Compound, System, Theory, Remark, Result
silicon (Si), "complex formed by the N interstitial and the C interstitial, net spin 1 μB at charge 0 and 0 μB at charge -1", hybrid DFT (HSE06), -, ΔQ (0/-1) 0.76 amu^½ Å; maximum ionic displacement between the 0 and -1 charge states 0.05 Å
anosovite-type tantalum(V) nitride, "substitutional Co on the Ta site, on the 4c site with 6 N neighbours at a mean 2.08 Å", DFT (r2SCAN), -, "number of unpaired spins in charge state +3 1; number of unpaired spins in charge state +2 0.0; number of unpaired spins in charge state -3 3; m_loc(Co), q = +3, PAW-sphere projection 1.07 μ_B; m_loc(Co), q = -3, PAW-sphere projection 2.51 μ_B"
amorphous ternary oxide containing indium and gallium in a mole ratio of 2 to 1, "O atom (bonded to 2 In and 2 Ga; 3.44 Å from the defect) at an O vacancy (charge 0; the missing O was bonded to 4 In; nearest metals In at 1.6 Å, In at 2.2 Å, In at 2.2 Å, In at 2.6 Å and In at 3.6 Å)", DFT (r2SCAN), such values missed their lab check; a learned potential made the glass, ¹⁷O C_Q 3.33 MHz; asymmetry parameter η of the electric field gradient tensor 0.74
4H-silicon carbide, "complex formed by substitutional S on the C site and substitutional O on the C site, 4H polytype, charge +1, spin 1/2, on the hexagonal site of C and the hexagonal site of C, about C1 symmetry, nucleus: Si with 1 O at 1.87 Å, 2 C at 1.88 to 1.89 Å, 1 Si at 2.39 Å and 1 S at 2.48 Å, 3.1 Å from the atom with the most spin", PBEsol on HSE06 geometries, probably depends on the cell's size; sensitive to the k-mesh, local spin population from Voronoi analysis 0.043 electrons